Computed values

Within r2SCAN, Pd14SnTe (P4/mmm) is found to have a tellurium 5s occupation number per atom of 1.7, an occupied Te 5s band center relative to the Fermi level of -12.62 eV, a tellurium 5p occupation number per atom of 3.7 and an occupied Te 5p band center relative to the Fermi level of -5.63 eV.
Within r2SCAN, tetragonal MnWNb2 (No. 123) is found to have a niobium 4d occupation number per atom of 4.3, an occupied Nb 4d band center relative to the Fermi level of -2.28 eV, a tungsten 5d occupation number per atom of 5.0, an occupied W 5d band center relative to the Fermi level of -2.23 eV, a manganese 3d occupation number per atom of 5.7 and an occupied Mn 3d band center relative to the Fermi level of -2.20 eV.
K2MnU3O11 (R-3c) was studied in r2SCAN+U, where its uranium 5f occupation number per atom equals 2.4, its occupied U 5f band center relative to the valence band maximum equals -2.40 eV, its oxygen 2p occupation number per atom equals 4.6 and its occupied O 2p band center relative to the valence band maximum equals -2.77 eV.
Within r2SCAN+U, monoclinic Mo2CaO4 (No. 8) is found to have a molybdenum 4d occupation number per atom of 4.1, an occupied Mo 4d band center relative to the valence band maximum of -3.19 eV, an oxygen 2p occupation number per atom of 5.1 and an occupied O 2p band center relative to the valence band maximum of -4.08 eV.
Within r2SCAN+rVV10, orthorhombic NpCoCsSe3 (No. 63) is found to have a cesium 5p occupation number per atom of 6.0, an occupied Cs 5p band center relative to the valence band maximum of -8.71 eV, a cobalt 3d occupation number per atom of 7.6, an occupied Co 3d band center relative to the valence band maximum of -2.05 eV, a neptunium 6d occupation number per atom of 2.4 and a neptunium 5f occupation number per atom of 4.0.
Within r2SCAN+rVV10, orthorhombic C5H4NI (No. 43) is found to have an iodine 5p occupation number per atom of 4.9 and an occupied I 5p band center relative to the valence band maximum of -1.06 eV.
Within r2SCAN, monoclinic Ce3ONS2 (No. 12) is found to have a cerium 5d occupation number per atom of 1.4, an occupied Ce 5d band center relative to the Fermi level of -4.17 eV, a cerium 4f occupation number per atom of 1.2, an occupied Ce 4f band center relative to the Fermi level of -0.67 eV, an oxygen 2p occupation number per atom of 4.7 and an occupied O 2p band center relative to the Fermi level of -4.89 eV.
Hf(P2S6)2 (I41/a) was studied in r2SCAN, where its hafnium 5d occupation number per atom equals 2.5, its phosphorus 3p occupation number per atom equals 2.8, its sulfur 3p occupation number per atom equals 4.4 and its occupied S 3p band center relative to the valence band maximum equals -2.57 eV.
TlIn2GaSe4 (I222) was studied in r2SCAN+rVV10, where its gallium 4s occupation number per atom equals 1.0, its occupied Ga 4s band center relative to the valence band maximum equals -7.44 eV, its gallium 4p occupation number per atom equals 1.7, its selenium 4p occupation number per atom equals 4.5 and its occupied Se 4p band center relative to the valence band maximum equals -2.85 eV.
orthorhombic Pt2EuLaGe4 (No. 38) was studied in r2SCAN, where its europium 4f occupation number per atom equals 6.8, its occupied Eu 4f band center relative to the Fermi level equals -0.37 eV, its platinum 5d occupation number per atom equals 8.9, its occupied Pt 5d band center relative to the Fermi level equals -4.11 eV, its germanium 4s occupation number per atom equals 1.4 and its occupied Ge 4s band center relative to the Fermi level equals -8.91 eV.
tetragonal Pt12Rh3Ru (No. 123) was studied in r2SCAN, where its ruthenium 4d occupation number per atom equals 7.1, its occupied Ru 4d band center relative to the Fermi level equals -3.10 eV, its rhodium 4d occupation number per atom equals 8.2, its occupied Rh 4d band center relative to the Fermi level equals -2.63 eV, its platinum 5d occupation number per atom equals 8.9 and its occupied Pt 5d band center relative to the Fermi level equals -3.68 eV.
Ag2UO2F4 (C2/m) was studied in r2SCAN, where its oxygen 2p occupation number per atom equals 4.3, its occupied O 2p band center relative to the valence band maximum equals -3.12 eV, its fluorine 2p occupation number per atom equals 5.5 and its occupied F 2p band center relative to the valence band maximum equals -3.56 eV.